{"formula": "orthorhombic CaLu2O4", "sg": "Cmcm", "xc": "DFT-PBEsol", "m_h* (harmonic average over directions) [m0]": 1.302, "Voigt–Reuss–Hill shear modulus [GPa]": 66.70, "E_VRH [GPa]": 172.6, "Poisson's ratio (Voigt–Reuss–Hill average)": 0.293, "aggregate compressional wave velocity V_P [km/s]": 5.276}
{"formula": "triclinic Ag2Zn2AlGaTe6", "sg": "P1", "xc": "DFT (LDA)", "remark": "doubtful: the gap is so narrow that the bands may be inverted", "m_h* (harmonic average over directions) [m0]": 0.574}